Computed values

[r2SCAN-D4//ωB97X-D3(BJ)] gas-phase oxidative addition Rh(MeCp) + CH3CH2I → Rh(C2H5)(MeCp)I (remark: the same calculation in ωB97M-V missed its lab check on activation energies; backside and radical paths weren't searched): H(TS) − H(separated reactants) at 298 K on the triplet (S = 1) surface = -92.7 kJ mol⁻¹
[optB88-vdW//rev-vdW-DF2] AlH(CH3)2 adsorbed on Al-terminated θ-CuAl2(001) precovered with 6.8 I per nm², 1.46 nm² cell (remark: the same calculation in rev-vdW-DF2 missed its lab check on clean surfaces; the surface itself rearranges; an adsorbed state may be short-lived): adsorbate binding energy (negative = attractive) = -1.19 eV
[optB88-vdW//rev-vdW-DF2] reaction Hf(cyclo[CCHCHCHCH])(NH)Cl* → Hf(NH)Cl* + cyclo[CCHCHCHCH]* on Hf/N-terminated HfN(100) (remark: the same calculation in rev-vdW-DF2 missed its lab check; the saddle has no imaginary mode on a rigid slab; a much lower path may exist; DFT didn't follow the whole path): activation energy from the adsorbed reactant = 2.27 eV
[PBE0-D3(BJ)//ωB97X-D3(BJ)] the reactant complex of the gas-phase ligand exchange Sn(CH3)Cl + Al(CH3)3 → Sn(CH3)2 + Al(CH3)2Cl, singlet (remark: not checked against measurements): enthalpy relative to the separated reactants at 298 K = -47.0 kJ mol⁻¹
[hybrid DFT (HSE06)] near-interfacial interstitial C in a stack of nitrided SiO2 on the polar faces of 4H-SiC, 5.9 Å into the 4H-SiC from interface 1, the Si face, (0001), of 4H-SiC against nitrided SiO2, bonded to 1 C + 2 Si at charge +2, bonded to 1 C + 3 Si at charge -2, Fermi level at the VBM of 4H-SiC, against graphite (remark: one site in one model; its rebonding leaves an atom further out short of a bond; not checked against measurements): formation energy (q = -1) = 8.98 eV, formation energy (q = -2) = 11.54 eV
[RPBE] substitutional Ti on Al sites at the NiAl(110)/TaN(0001) interface (WC-type TaN, Ta-terminated), A = 1.51 nm² per solute, coincidence lattice of 13:20 surface meshes, azimuthal rotation 16.1°, TaN strained by 1.5% and -0.6% (remark: the same calculation in r2SCAN missed its lab check; an idealized interface, with no sites tried inside the TaN; the conductor would break within itself first): Rice-Wang embrittlement energy per solute atom, signed negative for embrittlers and positive for cohesion enhancers, solute ending up on the NiAl fracture surface = -0.04 eV
[PBEsol on r2SCAN geometries] TiB2 in P6/mmm, interstitial Pt (Pt_i) diffusion (remark: not checked against measurements; may not be converged with the cell's size): dissolution energy of Pt at the rate-limiting saddle point (reference: bulk platinum) = 12.03 eV
[RPBE//r2SCAN+rVV10] Ge(111), with one H on each top Ge atom, etch step (*Ge)GeH2F + HF(g) → *GeH + GeH2F2(g) (HF breaking the last Ge-Ge back bond), 1.25 nm² cell (remark: r2SCAN+rVV10 missed its lab check on barriers): activation energy from the adsorbed state = 1.77 eV, TS energy relative to isolated reactants = 1.63 eV, reverse barrier from the adsorbed products = 1.73 eV
[HSE06 ΔSCF] a-Al2O3/a-InGa3Zn2O8 stack, Al atom (bonded to 4 O at 1.76 to 2.02 Å and 1 S at 2.26 Å; bonded to the added S; 0.1 Å into the amorphous InGa3Zn2O8 from the interface) at an O vacancy with added S (charge 0; 0.6 Å into the amorphous Al2O3 from the interface) in a stack (remark: atoms' shifts narrowly missed their lab check; one small model of the interface; includes a wider rearrangement of the stack; the frozen core made Al's shifts 12% off in test molecules): Al 2p core-level shift relative to the same atom in the defect-free structure = -0.05 eV
[RPBE] B in place of Si at the coincidence-lattice heterointerface of C54 TiSi2(001) and body-centred cubic Ta(110), 1 solute atom per 1.18 nm², 6:15 surface cell match, 10.7° rotation, Ta strained by 1.6% and 0.2%, a < b < c setting (remark: not checked against measurements; an idealized interface, with no sites tried inside the Ta; may depend strongly on the coverage): minimum segregation energy over all sites, relative to a substitutional site in bulk TiSi2 (negative if bound) = -1.58 eV
[r2SCAN+rVV10] yttrium and phosphorus co-doped HfO2, monoclinic P21/c polymorph, 6.25% and 6.25% of cation sites respectively, zero stress, one Hf28Y2P2O64 special quasirandom structure (SQS) (remark: not checked against measurements): total energy difference with respect to the polar Pca2_1 polymorph = -46.4 meV per formula unit
[ωB97X-D3(BJ)] gaseous PCl2(hmds)⁺, doublet, cation of: (bis(trimethylsilyl)amino)dichlorophosphine: zero-point energy correction = 6.424 eV